Compound, Space group, Method, Remark, Mixing enthalpy with respect to P42/mmc CaRhN and P42/mmc MgRhN [meV per atom]
tetragonal CaMg3Rh4N4, I-42m, TPSS, doubtful: it includes the strain energy of another functional's geometry, 0.508